Simulation summary

compound & case & functional & remark & TS Al···O distance (bond cleavage) [Å] & net Bader charge on the adsorbate in the activated complex [e] & zero-point energy correction to the forward activation energy [eV] \\
\hline
loss of the acetylacetonate ligand from Al(CH₃CH(CH₂)CH₃)(acac)* to give Al(CH₃CH(CH₂)CH₃)* and acac* on Al/Ir-terminated IrAl(110) & acac: acetylacetonate & rev-vdW-DF2 & the saddle has no imaginary mode on a rigid slab; the surface itself rearranges & 2.82 & -0.64 & -0.02 \\